Computed values

Rh(111) (clean surface), ordered monolayer of the carboxylic acid C12H24O3 (R-COOH → RCOO* + ½ H2, R = 11-hydroxyundecyl) by optB88-vdW on rev-vdW-DF2 geometries (remark: this kind of calculation missed its lab check) => grafting density σ with minimum energy per molecule (σ = 4.02, 4.6 or 5.36) 4.02 molecules/nm²